Simulation summary

formula  space group  functional  formation energy [eV per atom]  lab value
CuP₂  P2₁/c, #14  LAK  -0.16  formation enthalpy = -121 kJ/mol (298 K)